non-crystalline SiO2 with 4.1 surface OH groups per square nanometer, MoO2Cl2 adsorbed on a full inhibitor layer of butyl(dimethylamino)dimethylsilane (bound by SiMe2(nBu)(NMe2) + H* → SiC6H15* + C2H7N; 2.1 per nm²), less one molecule per cell,, 1.45 nm² cell / HSE06-D3(BJ)//r2SCAN+rVV10 (remark: not checked against measurements; one patch of a glass that a learned potential made; the slab has a lower form) / molecular adsorption energy (negative if bound): -0.79 eV